Computed values

## tetragonal cadmium germanium nitride in I-42d, (110) face, film thickness 3.5 Å
r2SCAN+D3(BJ) results
electron affinity: 4.03 eV

## tetragonal PtNiSi in P4/nmm
r²SCAN results
energy of formation: -0.66 eV per atom

## HfAu5 in Cmmm, (010) surface, 6.0 Å film
r2SCAN+SOC results
remark: doubtful: it includes the strain energy of another functional's geometry
surface energy: 1.09 J/m²

## Nb3Se4 in P63/m, (0001) surface, 3.4 Å film
MS0 results
work function: 4.47 eV